First-principles data

- Cu₆HfNi₄Zr (Immm, #71): PBEsol formation energy -0.19 eV/atom
- AuNi2Zn (I-4m2): HISS calculated VBM–CBM gap 0.00 eV
- C₃Nb₃Zr (R3m, #160), under 4.5 GPa: PBEsol frequency of the lowest Γ-point optical mode (negative values denote imaginary frequencies) 76.90 cm^-1
- La2SH4 (R-3m): PBEsol (remark: without LO-TO splitting) maximum zone-center phonon frequency (no LO-TO splitting) 1123 cm^-1